Calculated properties

Formula, Space group, Theory, Intraband plasma frequency [eV], rms electron group velocity at EF [×10⁵ m/s], Resistivity–mean free path product (ρλ) [×10⁻¹⁶ Ω m²], Minimum plasma energy ħω_p [eV], ħω_p (max) [eV], ρ × λ (best axis) [×10⁻¹⁶ Ω m²]
Al4RhMg2Ge2, "I4/mmm, No. 139", DFT-r2SCAN, 3.36, 7.36, 34.8, 1.81, 3.91, 26.2